Crystal & Symmetry & Theory & Remark & Net moment [μB/atom] \\
\hline
Ce3CuSi2 & Pnma & r²SCAN+rVV10 & the magnetic order is undecided & 0.3 \\